Q: What does GGA-PBEsol give for MgGe3S2Se2 (space group R-3m)?
A: The mh* (harmonic average over directions) is 0.222 m_0, the VRH shear modulus G is 45.92 GPa, the Young's modulus (Voigt–Reuss–Hill average) is 113.1 GPa, the elastic stiffness constant C11 is 128.9 GPa and the elastic stiffness constant C12 is 36.29 GPa.

Task: estimate the GGA-PBEsol result for ordered Al0.5Ga0.5P0.5As0.25Sb0.25 (space group Pmm2, No. 25) (remark: doubtful).
Answer: mh* (harmonic average over directions) 0.333 m_0

Q: What does GGA-PBEsol give for ZrHf2O6 (space group Cm)?
A: The mh* (harmonic average over directions) is 2.939 m_0.

Q: What does optB88-vdW give for Sr2InSbO6 (space group C2/m, No. 12) (remark: doubtful)?
A: The mh* (harmonic average over directions) is 2.041 m_0.

Task: estimate the HSE result for InGa3S4Te2 (space group P1).
Answer: mh* (harmonic average over directions) 0.583 m_0, VRH shear modulus G 16.96 GPa, Young's modulus (Voigt–Reuss–Hill average) 41.80 GPa, maximum zone-centre vibrational frequency of the computational cell 387.2 cm⁻¹, E_mix (ref. Ga2S2Te and In2S2Te, both Cc) -2.737 meV atom⁻¹ and Poisson's ratio (Hill) 0.232

Task: estimate the PBEsol+U result for BaCdOS (space group P63mc) (remark: doubtful).
Answer: mh* (harmonic average over directions) 2.809 m_0

Task: estimate the r²SCAN result for NaBaAgSnSe4 (space group I-4, No. 82).
Answer: mh* (harmonic average over directions) 0.884 m_0

Q: What does r²SCAN give for Cs2K2H3Br (space group Pmmm) (remark: doubtful)?
A: The mh* (harmonic average over directions) is 2.097 m_0.

Task: estimate the r²SCAN result for AgIn4AlSe8 (space group P-42m) (remark: doubtful).
Answer: mh* (harmonic average over directions) 1.034 m_0

Task: estimate the mBEEF result for Ba3HfSn2O9 (space group P-3m1) (remark: doubtful).
Answer: mh* (harmonic average over directions) 1.198 m_0

Q: What does GGA-PBEsol give for BeHg3Te3S (space group R3m)?
A: The mh* (harmonic average over directions) is 0.114 m_0, the VRH shear modulus G is 15.61 GPa, the Young's modulus (Voigt–Reuss–Hill average) is 42.17 GPa, the maximum zone-centre vibrational frequency of the computational cell is 526.2 cm⁻¹, the E_mix (ref. BeHg3Te4 and BeHg3S4, both P-43m) is 20.75 meV atom⁻¹ and the Poisson's ratio (Hill) is 0.351.

Q: What does LDA give for Ba2CaSb2 (space group P-3m1, No. 164) (remark: doubtful: the gap is so narrow that the bands may be inverted)?
A: The mh* (harmonic average over directions) is 0.239 m_0.

Q: What does SOGGA give for Fr2CdH4 (space group I4/mmm) (remark: doubtful)?
A: The mh* (harmonic average over directions) is 0.866 m_0.

Q: What does r²SCAN give for Sc3O4Br (space group P4/mmm, No. 123) (remark: doubtful)?
A: The mh* (harmonic average over directions) is 0.955 m_0.

Q: What does GGA-PBEsol give for LaTlSSe (space group P-6m2, No. 187)?
A: The mh* (harmonic average over directions) is 0.382 m_0, the VRH shear modulus G is 19.50 GPa, the Young's modulus (Voigt–Reuss–Hill average) is 50.79 GPa, the elastic stiffness constant C11 is 69.95 GPa and the elastic stiffness constant C12 is 31.32 GPa.

Q: What does LDA give for HfSn2S4Se2 (space group P-3m1)?
A: The mh* (harmonic average over directions) is 0.414 m_0.

Q: What does GGA-PBEsol give for ordered Ba0.5Sr0.5S0.5Te0.5 (space group R3m, No. 160)?
A: The mh* (harmonic average over directions) is 0.443 m_0, the VRH shear modulus G is 23.47 GPa, the Young's modulus (Voigt–Reuss–Hill average) is 58.97 GPa, the elastic stiffness constant C11 is 68.25 GPa and the elastic stiffness constant C12 is 22.67 GPa.

Q: What does r²SCAN give for NaAg2TlCl6 (space group R3, No. 146) (remark: doubtful)?
A: The mh* (harmonic average over directions) is 2.052 m_0.

Task: estimate the rev-vdW-DF2 result for PbSb2O6-type CaSb2O6 (space group P-31m, No. 162) (-4.5% biaxial strain in the (0001) plane, other dimensions held) (remark: doubtful).
Answer: mh* (harmonic average over directions) 2.479 m_0

Q: What does r²SCAN give for ordered Cd0.8Mg0.2Se0.2Te0.8 (space group I-4m2, No. 119)?
A: The mh* (harmonic average over directions) is 0.285 m_0.

Task: estimate the LDA result for ScTl2InCl6 (space group R3).
Answer: mh* (harmonic average over directions) 0.892 m_0

Q: What does r²SCAN+SOC give for AgGaSnS4 (space group I-4, No. 82)?
A: The mh* (harmonic average over directions) is 1.826 m_0.

Task: estimate the GGA-PBEsol result for LiO4Cl (space group I-42m) (remark: doubtful).
Answer: mh* (harmonic average over directions) 4.452 m_0

Q: What does r²SCAN give for BaBi2S6 (space group P-31m, No. 162)?
A: The mh* (harmonic average over directions) is 1.958 m_0.